* orthorhombic NiSi in Pnma, (001) facet, 11.0 Å thick layer: DFT (PBE) workfunction 4.51 eV; vs lab value: NiSi (Pnma): work function 4.82 eV